Simulation summary

Q: What does optB86b-vdW+SOC give for FeAl2 (Fmmm, no. 69)?
A: The magnetic moment is 0.00 μB per atom.